Simulation summary

formula; functional; remark; segregation energy relative to the same defect in bulk RhAl (negative = favourable) [eV]
diffusion of the pair of substitutional P and a vacancy on Al sites along the Σ3 (112)[1-10] symmetric tilt grain boundary in CsCl-type RhAl; PBEsol; not checked against measurements; -0.25